{"compound": "antiperovskite Mn₃NiN", "space_group": "Pm3̄m", "system": "(001) facet", "method": "RPBE", "remark": "relaxed again into space group P-4m2", "adsorption energy of H by RPBE [eV]": -0.42}
{"compound": "CuGa₇As₆Te₂", "space_group": "P4̄m2", "method": "r2SCAN", "density [g/cm³]": 5.46, "energy above competing phases [meV/atom]": 10, "cohesive energy [eV/atom]": 3.25}